Relaxed structures from a DFT study of S on Si's site next to Te on Si's site in Si (Fd-3m)

They can include metastable forms and reference structures, such as a clean host or a free molecule. Learned potentials proposed many of the starting structures, and made any amorphous part.

A periodic cell (SSi254Te, charge +2), relaxed in HSE06:
256
Lattice="-10.8781 10.8781 10.8781 10.8781 -10.8781 10.8781 10.8781 10.8781 -10.8781" pbc="T T T"
Si 9.507 6.788 -6.79
Si 9.48 12.248 -6.789
Si 12.078 9.456 -6.639
Si 8.15 8.157 -5.435
Si 10.803 10.923 -5.364
Si 8.137 13.61 -5.427
Si 9.515 4.075 -4.077
Si 6.794 6.792 -4.075
Si 12.228 6.788 -4.069
Si 6.79 12.23 -4.077
Si 9.479 9.509 -4.041
Si 10.88 2.721 -2.72
Si 2.723 5.441 -2.723
Si 8.156 5.434 -2.718
Si 13.601 5.436 -2.718
Si 5.437 8.158 -2.719
Si 10.873 8.157 -2.711
Si 8.135 10.88 -2.697
Si 5.434 13.587 -2.723
Si 14.957 1.367 -1.368
Si 6.793 4.075 -1.355
Si 12.237 4.077 -1.36
Si 4.076 6.8 -1.36
Si 9.513 6.792 -1.355
Si 14.954 6.799 -1.359
Si 12.234 9.513 -1.351
Si 4.076 12.231 -1.361
Si 9.515 12.23 -1.352
Si 6.81 14.936 -1.371
Si 1.365 14.953 -1.363
Si 4.111 17.597 -1.441
Si 6.785 9.513 -1.347
Si 2.75 18.934 -0.103
Si 10.886 0.003 -0.003
Si 2.723 2.744 -0.003
Si 8.138 2.697 -0.006
Si 13.599 2.72 -0.003
Si 19.028 2.724 -0.002
Si 5.44 5.444 -0.001
Si 10.869 5.427 -0.001
Si 2.716 8.162 -0.006
Si 8.157 8.158 0.002
Si 13.595 8.154 0.003
Si 5.433 10.877 0.006
Si 10.878 10.875 0.005
Si 2.717 13.589 -0.003
Si 8.161 13.587 0.005
Si 0.023 16.338 -0.006
Si 5.45 16.286 -0.012
Si 1.199 1.52 1.297
Si 14.959 -1.359 1.36
Si 20.376 -1.353 1.366
Si 6.782 1.327 1.388
Si 12.242 1.36 1.359
Si 17.668 1.364 1.354
Si 4.073 4.1 1.366
Si 9.505 4.062 1.36
Si 14.955 4.08 1.356
Si 1.356 6.808 1.354
Si 6.799 6.8 1.362
Si 12.23 6.791 1.359
Si 4.078 9.517 1.36
Si 9.517 9.515 1.362
Si 1.359 12.234 1.359
Si 6.799 12.231 1.362
Si 4.087 14.94 1.352
Si -1.342 14.971 1.36
Si 1.392 17.693 1.388
Si 10.886 -2.723 2.722
Te 2.695 0.025 2.743
Si 8.186 -0.004 2.716
Si 13.598 -0.004 2.715
Si 19.016 0.004 2.723
Si 5.442 2.744 2.715
Si 10.88 2.719 2.716
Si 16.311 2.72 2.716
Si 8.161 5.441 2.716
Si 13.595 5.437 2.716
Si 2.715 5.459 2.723
Si 0 8.164 2.716
Si 5.444 8.162 2.722
Si 10.878 8.156 2.718
Si -2.718 10.881 2.716
Si 2.723 10.878 2.715
Si 8.16 10.875 2.721
Si 0 13.595 2.717
Si 5.442 13.589 2.722
Si 2.723 16.289 2.716
Si -0.025 19.034 2.715
Si -0.076 2.795 2.764
Si 6.782 -1.331 4.046
Si 4.051 17.693 4.046
Si 14.957 -4.087 4.086
Si 12.242 -1.36 4.079
Si 17.668 -1.365 4.083
Si 9.528 1.365 4.084
Si 14.957 1.351 4.07
Si 1.349 4.117 4.089
Si 6.81 4.09 4.088
Si 12.238 4.08 4.078
Si 17.669 4.082 4.071
Si -1.363 6.807 4.071
Si 4.085 6.808 4.083
Si 9.52 6.799 4.079
Si 14.954 6.798 4.072
Si 1.369 9.519 4.07
Si 6.807 9.518 4.086
Si -1.36 12.238 4.078
Si 4.08 12.234 4.08
Si 1.355 14.948 4.084
Si -4.08 14.955 4.079
Si 4.141 1.52 4.239
Si 10.88 -5.439 5.44
Si 8.138 -2.726 5.416
Si 13.599 -2.722 5.439
Si 10.88 -0.003 5.438
Si 16.311 -0.004 5.439
Si 8.164 2.721 5.44
Si 13.593 2.702 5.422
Si 5.441 5.448 5.443
Si 10.876 5.44 5.437
Si 16.312 5.436 5.428
Si -2.717 8.164 5.428
Si 2.723 8.164 5.439
Si 8.17 8.158 5.448
Si 13.595 8.156 5.43
Si 0.017 10.882 5.422
Si 5.441 10.877 5.439
Si 10.878 10.876 5.436
Si -2.72 13.599 5.437
Si 2.722 13.595 5.438
Si 8.158 13.596 5.44
Si -5.439 16.305 5.448
Si -0.002 16.312 5.44
Si 2.723 -2.722 5.463
Si 5.442 -0.004 5.463
Si 2.674 2.795 5.514
Si -0.013 5.461 5.451
Si 9.515 -6.796 6.794
Si 6.793 -4.074 6.794
Si 12.237 -4.079 6.796
Si 4.073 -1.353 6.819
Si 9.505 -1.359 6.781
Si 14.955 -1.363 6.799
Si 1.349 1.37 6.836
Si 6.81 1.369 6.809
Si 12.238 1.358 6.799
Si 14.964 4.05 6.769
Si -1.362 4.081 6.8
Si 4.088 4.118 6.837
Si 9.522 4.082 6.801
Si -4.068 6.788 6.777
Si 1.367 6.807 6.801
Si 6.806 6.804 6.804
Si 12.243 6.796 6.794
Si -1.33 9.512 6.769
Si 4.082 9.521 6.799
Si 9.536 9.519 6.812
Si -4.077 12.233 6.794
Si 1.361 12.238 6.799
Si 6.798 12.238 6.796
Si -6.8 14.94 6.812
Si 4.078 14.971 6.781
Si 10.869 -2.72 8.146
Si 13.592 5.391 8.11
Si -5.428 8.147 8.127
Si -2.672 10.883 8.11
Si 5.439 13.607 8.146
Si 8.156 -5.437 8.153
Si 5.44 -2.72 8.164
Si 2.715 0.004 8.178
Si 8.161 -0.003 8.16
Si 13.595 -0.003 8.156
Si -0.013 2.732 8.18
Si 5.441 2.724 8.167
Si 10.876 2.717 8.159
Si -2.719 5.438 8.157
Si 8.163 5.441 8.16
Si 2.718 5.463 8.182
Si 0.01 8.164 8.155
Si 5.44 8.161 8.159
Si 10.901 8.153 8.179
Si 2.723 10.881 8.156
Si 8.156 10.875 8.155
Si -5.433 13.575 8.179
Si -3.999 9.486 9.438
Si 9.507 -9.509 9.507
Si 6.794 -6.794 9.511
Si 12.228 -6.788 9.507
Si 9.513 -4.074 9.511
Si 6.799 -1.357 9.519
Si 12.23 -1.36 9.51
Si 4.085 1.364 9.527
Si 9.52 1.36 9.518
Si 1.367 4.082 9.526
Si 6.806 4.085 9.523
Si -1.339 6.788 9.507
Si 4.084 6.812 9.531
Si 9.523 6.804 9.524
Si -9.486 9.547 9.534
Si 1.366 9.521 9.517
Si 6.798 9.522 9.518
Si -6.828 12.205 9.534
Si -1.355 12.233 9.515
Si -5.337 10.847 10.775
Si 5.437 -5.438 10.877
Si 10.873 -5.43 10.876
Si 8.157 -2.717 10.877
Si 5.444 0.003 10.881
Si 10.878 -0.001 10.875
Si 2.723 2.72 10.884
Si 8.17 2.729 10.877
Si 0.01 5.436 10.883
Si 5.44 5.44 10.88
Si -2.688 8.147 10.866
Si 2.72 8.165 10.884
Si 8.153 8.158 10.877
Si 5.435 10.881 10.873
Si 10.853 10.874 10.875
S -6.315 9.035 11.754
Si 9.479 -6.76 12.228
Si 6.785 -4.066 12.232
Si 4.078 -1.359 12.236
Si 9.517 -1.357 12.234
Si 1.369 1.351 12.238
Si 6.807 1.367 12.237
Si -1.33 4.049 12.231
Si 4.082 4.08 12.24
Si -3.999 6.718 12.205
Si 1.366 6.798 12.24
Si 6.798 6.799 12.241
Si -1.342 9.511 12.23
Si 8.135 -5.415 13.599
Si 5.432 -2.713 13.596
Si 2.724 -0.004 13.597
Si 0.017 2.702 13.601
Si 5.441 2.72 13.596
Si -2.672 5.391 13.603
Si 2.723 5.437 13.6
Si 8.156 5.436 13.594
Si -5.336 8.056 13.567
Si 5.435 8.153 13.6
Si 1.359 -1.36 14.953
Si 6.799 -1.357 14.95
Si -1.36 1.358 14.957
Si 4.08 1.36 14.953
Si -4.077 4.075 14.952
Si 1.361 4.08 14.957
Si -1.355 6.796 14.952
Si 5.442 0.003 16.308
Si 2.722 2.719 16.314
Si -5.433 5.459 16.294
Si 4.087 -1.367 17.659
Si 1.355 1.365 17.667
Si 2.723 -0.004 19.008
Si -0.002 2.721 19.031

A periodic cell (SSi254Te, charge +2), relaxed in DD-r2SCAN (8.5% exact exchange):
256
Lattice="-10.8755 10.8755 10.8755 10.8755 -10.8755 10.8755 10.8755 10.8755 -10.8755" pbc="T T T"
Si 9.504 6.786 -6.787
Si 9.478 12.246 -6.786
Si 12.073 9.452 -6.635
Si 5.437 5.426 -5.428
Si 8.147 8.155 -5.432
Si 10.8 10.92 -5.362
Si 8.135 13.607 -5.425
Si 9.512 4.074 -4.075
Si 6.791 6.791 -4.072
Si 12.224 6.786 -4.066
Si 4.075 9.513 -4.077
Si 6.788 12.228 -4.075
Si 9.476 9.507 -4.039
Si 5.443 2.697 -2.698
Si 10.877 2.721 -2.718
Si 16.313 2.728 -2.73
Si 2.721 5.441 -2.721
Si 8.154 5.433 -2.716
Si 13.597 5.435 -2.716
Si 5.435 8.156 -2.717
Si 10.87 8.155 -2.709
Si 8.132 10.877 -2.695
Si 5.432 13.584 -2.722
Si 14.953 1.367 -1.367
Si 6.791 4.074 -1.353
Si 12.234 4.077 -1.359
Si 4.074 6.799 -1.359
Si 9.51 6.791 -1.354
Si 14.95 6.798 -1.358
Si 12.23 9.511 -1.35
Si 4.075 12.229 -1.359
Si 9.513 12.228 -1.351
Si 1.364 14.95 -1.362
Si 6.808 14.933 -1.37
Si 4.109 17.592 -1.44
Si 6.783 9.512 -1.345
Si 2.749 18.93 -0.103
Si 10.883 0.003 -0.002
Si 16.309 0.003 -0.004
Si 2.721 2.744 -0.003
Si 8.136 2.697 -0.006
Si 13.595 2.72 -0.002
Si 19.022 2.724 -0.001
Si 5.438 5.443 0
Si 10.866 5.426 0
Si 2.715 8.161 -0.004
Si 8.154 8.156 0.003
Si 13.591 8.152 0.004
Si 5.431 10.875 0.007
Si 10.875 10.872 0.006
Si 2.716 13.587 -0.002
Si 8.159 13.584 0.006
Si 0.022 16.334 -0.006
Si 5.449 16.282 -0.011
Si 1.197 1.521 1.296
Si 14.955 -1.358 1.361
Si 20.371 -1.352 1.367
Si 6.779 1.327 1.388
Si 12.238 1.36 1.359
Si 17.663 1.364 1.355
Si 4.071 4.099 1.367
Si 9.502 4.061 1.361
Si 14.951 4.08 1.357
Si 1.355 6.806 1.355
Si 6.796 6.799 1.363
Si 12.227 6.79 1.36
Si 4.076 9.515 1.361
Si 9.514 9.513 1.363
Si 1.358 12.232 1.359
Si 6.797 12.229 1.363
Si 4.085 14.937 1.352
Si -1.343 14.967 1.361
Si 1.392 17.69 1.388
Si 10.883 -2.721 2.722
Si 16.309 -2.723 2.722
Te 2.693 0.025 2.744
Si 8.183 -0.003 2.716
Si 13.594 -0.004 2.715
Si 19.011 0.005 2.724
Si 5.44 2.744 2.716
Si 10.877 2.719 2.717
Si 16.307 2.719 2.716
Si 8.159 5.441 2.716
Si 13.591 5.436 2.716
Si 2.714 5.458 2.724
Si -0.001 8.163 2.716
Si 5.442 8.161 2.722
Si 10.875 8.155 2.718
Si -2.718 10.879 2.716
Si 2.722 10.876 2.715
Si 8.158 10.873 2.722
Si 0 13.593 2.717
Si 5.44 13.587 2.722
Si 2.722 16.287 2.716
Si -0.026 19.029 2.716
Si -0.076 2.794 2.763
Si 6.779 -1.331 4.046
Si 4.05 17.69 4.046
Si 14.953 -4.086 4.086
Si 12.238 -1.36 4.079
Si 17.663 -1.364 4.083
Si 9.524 1.364 4.083
Si 14.953 1.351 4.07
Si 1.348 4.116 4.089
Si 6.808 4.09 4.089
Si 12.234 4.079 4.077
Si 17.664 4.081 4.071
Si -1.363 6.806 4.071
Si 4.083 6.806 4.083
Si 9.517 6.798 4.079
Si 14.95 6.797 4.072
Si 1.368 9.517 4.07
Si 6.804 9.516 4.086
Si -1.36 12.235 4.077
Si 4.078 12.232 4.079
Si 1.354 14.945 4.083
Si 6.799 14.949 4.074
Si -4.079 14.952 4.079
Si 4.142 1.521 4.24
Si 5.443 -5.417 5.416
Si 10.877 -5.437 5.44
Si 8.136 -2.725 5.416
Si 13.595 -2.721 5.439
Si 10.877 -0.002 5.438
Si 16.307 -0.003 5.438
Si 8.162 2.721 5.44
Si 13.589 2.702 5.421
Si 5.439 5.447 5.443
Si 10.873 5.439 5.436
Si 16.307 5.435 5.428
Si -2.716 8.162 5.428
Si 2.722 8.163 5.438
Si 8.168 8.157 5.447
Si 13.591 8.154 5.43
Si 0.016 10.88 5.421
Si 5.439 10.875 5.439
Si 10.875 10.873 5.436
Si -2.72 13.596 5.436
Si 2.721 13.593 5.438
Si 8.155 13.593 5.44
Si -0.002 16.308 5.44
Si 2.721 -2.722 5.463
Si 5.44 -0.003 5.463
Si 2.674 2.794 5.513
Si -0.013 5.459 5.45
Si 9.512 -6.794 6.793
Si 6.791 -4.072 6.793
Si 12.234 -4.078 6.796
Si 4.071 -1.352 6.818
Si 9.502 -1.358 6.78
Si 1.348 1.37 6.835
Si 6.808 1.37 6.809
Si 12.234 1.358 6.798
Si 14.96 4.049 6.768
Si -1.362 4.08 6.799
Si 4.087 4.118 6.837
Si 9.52 4.082 6.801
Si -4.068 6.786 6.776
Si 1.366 6.806 6.8
Si 6.803 6.803 6.803
Si 12.239 6.795 6.793
Si -1.33 9.51 6.768
Si 4.081 9.519 6.799
Si 9.533 9.518 6.811
Si -4.076 12.23 6.793
Si 1.36 12.235 6.798
Si 6.796 12.236 6.796
Si -6.799 14.937 6.811
Si 4.076 14.967 6.78
Si 10.866 -2.719 8.145
Si 13.588 5.39 8.109
Si -5.427 8.145 8.125
Si -2.672 10.882 8.109
Si 8.154 -5.435 8.152
Si 5.438 -2.719 8.162
Si 2.714 0.005 8.177
Si 8.159 -0.003 8.16
Si 13.591 -0.003 8.155
Si -0.013 2.732 8.178
Si 5.439 2.724 8.166
Si 10.873 2.717 8.158
Si -2.719 5.437 8.156
Si 8.161 5.44 8.159
Si 2.717 5.462 8.181
Si 0.01 8.162 8.154
Si 5.438 8.16 8.159
Si 10.897 8.151 8.177
Si 2.721 10.879 8.155
Si 8.153 10.873 8.154
Si -3.998 9.485 9.436
Si 9.504 -9.506 9.505
Si 6.791 -6.791 9.51
Si 12.224 -6.785 9.505
Si 9.51 -4.073 9.51
Si 6.796 -1.356 9.518
Si 12.227 -1.359 9.509
Si 4.083 1.364 9.525
Si 9.517 1.36 9.517
Si 1.366 4.081 9.525
Si 6.803 4.084 9.522
Si -1.339 6.786 9.505
Si 4.083 6.811 9.53
Si 9.52 6.803 9.522
Si -9.484 9.544 9.534
Si 1.365 9.519 9.516
Si 6.795 9.52 9.517
Si -6.826 12.202 9.534
Si -1.355 12.23 9.514
Si -5.335 10.846 10.773
Si 5.435 -5.436 10.875
Si 10.87 -5.428 10.874
Si 8.154 -2.716 10.875
Si 5.442 0.003 10.88
Si 10.874 -0.001 10.874
Si 2.722 2.719 10.882
Si 8.168 2.728 10.876
Si 0.01 5.435 10.881
Si 5.438 5.44 10.878
Si -2.688 8.145 10.864
Si 2.719 8.163 10.882
Si 8.151 8.156 10.875
Si 10.85 10.873 10.873
S -6.315 9.034 11.753
Si 9.476 -6.758 12.226
Si 6.783 -4.064 12.231
Si 4.076 -1.358 12.234
Si 9.514 -1.356 12.232
Si 1.368 1.351 12.236
Si 6.804 1.367 12.235
Si -1.33 4.049 12.229
Si 4.081 4.08 12.238
Si -3.998 6.717 12.204
Si 1.365 6.797 12.238
Si 6.795 6.798 12.239
Si -1.343 9.509 12.228
Si 8.132 -5.414 13.596
Si 5.431 -2.712 13.594
Si 2.722 -0.004 13.595
Si 0.016 2.702 13.599
Si 5.439 2.72 13.594
Si -2.672 5.39 13.601
Si 2.721 5.436 13.597
Si 8.153 5.435 13.592
Si -5.335 8.054 13.565
Si 6.797 -1.356 14.948
Si -1.355 6.795 14.949
Si 1.358 -1.36 14.951
Si -1.36 1.358 14.954
Si 4.078 1.36 14.951
Si 1.36 4.079 14.954
Si 5.44 0.003 16.306
Si 2.721 2.719 16.312
Si 4.085 -1.367 17.656
Si 1.354 1.364 17.664
Si 2.722 -0.003 19.006
Si -0.002 2.721 19.027

A periodic cell (SSi254Te, charge +2), relaxed in r2SCAN:
256
Lattice="-10.8885 10.8885 10.8885 10.8885 -10.8885 10.8885 10.8885 10.8885 -10.8885" pbc="T T T"
Si 9.515 6.794 -6.795
Si 9.489 12.26 -6.795
Si 12.087 9.462 -6.643
Si 5.444 5.433 -5.435
Si 8.156 8.165 -5.439
Si 10.813 10.933 -5.369
Si 8.144 13.623 -5.432
Si 9.524 4.079 -4.08
Si 6.799 6.799 -4.077
Si 12.239 6.794 -4.071
Si 4.08 9.525 -4.082
Si 6.796 12.242 -4.08
Si 9.488 9.519 -4.044
Si 5.45 2.701 -2.702
Si 10.89 2.724 -2.721
Si 16.332 2.732 -2.733
Si 2.724 5.447 -2.725
Si 8.164 5.44 -2.72
Si 13.613 5.442 -2.719
Si 5.441 8.166 -2.72
Si 10.883 8.165 -2.712
Si 8.142 10.89 -2.698
Si 5.438 13.6 -2.725
Si 14.971 1.369 -1.368
Si 6.799 4.079 -1.355
Si 12.248 4.082 -1.36
Si 4.079 6.807 -1.36
Si 9.521 6.799 -1.355
Si 14.968 6.806 -1.359
Si 12.245 9.523 -1.352
Si 4.08 12.243 -1.361
Si 9.524 12.242 -1.352
Si 1.365 14.967 -1.363
Si 6.816 14.951 -1.372
Si 4.114 17.613 -1.441
Si 6.791 9.523 -1.347
Si 2.749 18.951 -0.104
Si 10.896 0.003 -0.002
Si 16.328 0.003 -0.004
Si 2.724 2.748 -0.003
Si 8.146 2.701 -0.006
Si 13.611 2.723 -0.002
Si 19.045 2.727 -0.001
Si 5.444 5.45 0
Si 10.879 5.433 0
Si 2.718 8.17 -0.004
Si 8.164 8.166 0.003
Si 13.607 8.162 0.004
Si 5.437 10.888 0.007
Si 10.888 10.885 0.006
Si 2.719 13.603 -0.002
Si 8.169 13.6 0.006
Si 5.455 16.301 -0.011
Si 0.021 16.353 -0.006
Si 1.198 1.523 1.296
Si 14.972 -1.36 1.363
Si 20.395 -1.354 1.368
Si 6.788 1.33 1.389
Si 12.252 1.362 1.361
Si 17.684 1.365 1.356
Si 4.076 4.104 1.368
Si 9.514 4.067 1.363
Si 14.968 4.085 1.359
Si 1.356 6.815 1.356
Si 6.804 6.807 1.365
Si 12.241 6.798 1.362
Si 4.081 9.526 1.363
Si 9.526 9.525 1.364
Si 1.36 12.246 1.361
Si 6.805 12.243 1.364
Si -1.345 14.985 1.363
Si 4.09 14.955 1.354
Si 1.392 17.711 1.389
Si 10.896 -2.725 2.725
Si 16.328 -2.727 2.726
Te 2.702 0.019 2.742
Si 8.192 -0.003 2.719
Si 13.61 -0.004 2.719
Si 19.034 0.005 2.727
Si 5.447 2.748 2.72
Si 10.89 2.722 2.72
Si 16.326 2.723 2.719
Si 8.169 5.447 2.72
Si 13.607 5.443 2.719
Si 2.717 5.465 2.727
Si -0.001 8.173 2.719
Si 5.448 8.17 2.726
Si 10.887 8.165 2.722
Si -2.721 10.891 2.719
Si 2.725 10.889 2.719
Si 8.167 10.886 2.725
Si 0 13.609 2.72
Si 5.446 13.603 2.725
Si 2.725 16.307 2.719
Si -0.026 19.052 2.72
Si -0.075 2.797 2.766
Si 14.971 -4.09 4.091
Si 12.252 -1.361 4.084
Si 17.684 -1.366 4.088
Si 6.788 -1.333 4.052
Si 9.535 1.366 4.088
Si 14.97 1.352 4.075
Si 1.35 4.121 4.094
Si 6.816 4.096 4.094
Si 12.249 4.084 4.082
Si 17.685 4.086 4.076
Si -1.364 6.814 4.076
Si 4.088 6.815 4.088
Si 9.529 6.806 4.084
Si 14.968 6.805 4.077
Si 1.369 9.528 4.075
Si 6.812 9.528 4.091
Si -1.362 12.25 4.082
Si 4.083 12.246 4.084
Si -4.084 14.97 4.084
Si 1.356 14.963 4.088
Si 6.807 14.967 4.079
Si 4.055 17.711 4.052
Si 4.148 1.523 4.246
Si 5.45 -5.424 5.423
Si 10.89 -5.443 5.446
Si 8.146 -2.728 5.423
Si 13.611 -2.724 5.445
Si 10.89 -0.002 5.444
Si 16.326 -0.003 5.445
Si 8.171 2.724 5.446
Si 13.606 2.706 5.428
Si 10.886 5.445 5.443
Si 16.327 5.441 5.434
Si 5.445 5.454 5.45
Si -2.72 8.172 5.434
Si 2.725 8.173 5.445
Si 13.607 8.164 5.437
Si 0.016 10.893 5.428
Si 5.446 10.888 5.445
Si 10.888 10.887 5.443
Si -2.723 13.613 5.443
Si 2.724 13.609 5.444
Si 8.165 13.609 5.446
Si -0.002 16.327 5.446
Si 2.724 -2.725 5.47
Si 5.447 -0.002 5.47
Si 2.678 2.797 5.519
Si -0.013 5.466 5.457
Si 8.177 8.166 5.454
Si 9.524 -6.802 6.801
Si 6.799 -4.077 6.801
Si 12.248 -4.082 6.804
Si 4.076 -1.354 6.826
Si 9.514 -1.359 6.789
Si 1.35 1.372 6.843
Si 6.816 1.372 6.818
Si 12.249 1.36 6.806
Si -1.363 4.085 6.807
Si 4.092 4.123 6.845
Si 9.531 4.087 6.809
Si 14.978 4.054 6.776
Si -4.073 6.794 6.785
Si 1.368 6.814 6.808
Si 6.811 6.811 6.811
Si 12.254 6.803 6.801
Si -1.332 9.521 6.776
Si 4.085 9.53 6.807
Si 9.544 9.529 6.819
Si -4.081 12.245 6.801
Si 1.362 12.25 6.806
Si 6.804 12.25 6.804
Si -6.807 14.955 6.819
Si 4.081 14.985 6.789
Si 13.604 5.397 8.119
Si -5.433 8.155 8.135
Si -2.675 10.895 8.119
Si 8.164 -5.442 8.162
Si 5.444 -2.722 8.172
Si 10.879 -2.722 8.155
Si 2.717 0.005 8.187
Si 8.169 -0.003 8.17
Si 13.607 -0.003 8.165
Si -0.013 2.735 8.188
Si 5.445 2.727 8.176
Si 10.886 2.72 8.167
Si -2.722 5.444 8.166
Si 8.17 5.447 8.169
Si 2.72 5.468 8.19
Si 0.01 8.172 8.164
Si 5.444 8.169 8.168
Si 10.91 8.16 8.187
Si 2.725 10.891 8.165
Si 8.163 10.886 8.164
Si -4.003 9.497 9.447
Si 9.515 -9.517 9.516
Si 6.799 -6.799 9.521
Si 12.239 -6.793 9.516
Si 9.521 -4.077 9.521
Si 6.804 -1.357 9.529
Si 12.241 -1.361 9.52
Si 4.088 1.365 9.537
Si 9.529 1.362 9.528
Si 1.368 4.086 9.536
Si 6.811 4.089 9.533
Si -1.341 6.794 9.517
Si 4.087 6.819 9.541
Si 9.531 6.811 9.533
Si 1.367 9.531 9.527
Si 6.803 9.531 9.528
Si -9.496 9.556 9.545
Si -6.834 12.218 9.545
Si -1.357 12.245 9.525
Si -5.341 10.862 10.785
Si 5.441 -5.442 10.888
Si 10.883 -5.434 10.887
Si 8.164 -2.719 10.888
Si 5.448 0.003 10.893
Si 10.887 -0.001 10.887
Si 2.725 2.723 10.895
Si 8.177 2.732 10.889
Si 0.01 5.441 10.894
Si 5.444 5.446 10.891
Si -2.691 8.155 10.877
Si 2.722 8.173 10.895
Si 8.16 8.166 10.888
Si 10.862 10.886 10.885
S -6.317 9.039 11.761
Si 9.488 -6.766 12.241
Si 6.791 -4.069 12.245
Si 4.081 -1.36 12.249
Si 9.526 -1.358 12.247
Si -1.332 4.054 12.243
Si -4.003 6.725 12.219
Si -1.344 9.521 12.243
Si 1.369 1.352 12.25
Si 6.812 1.369 12.25
Si 4.085 4.085 12.253
Si 1.367 6.805 12.253
Si 6.803 6.806 12.253
Si 8.142 -5.42 13.613
Si 5.437 -2.715 13.61
Si 2.725 -0.004 13.611
Si 0.016 2.706 13.615
Si 5.446 2.723 13.61
Si -2.675 5.397 13.617
Si 2.725 5.443 13.614
Si 8.163 5.442 13.608
Si -5.341 8.063 13.584
Si 1.36 -1.361 14.968
Si 6.805 -1.358 14.966
Si -1.362 1.36 14.972
Si 4.083 1.362 14.969
Si 1.362 4.084 14.972
Si -1.357 6.803 14.967
Si 5.446 0.003 16.325
Si 2.724 2.722 16.331
Si 4.09 -1.368 17.677
Si 1.356 1.366 17.685
Si 2.725 -0.003 19.029
Si -0.002 2.724 19.05
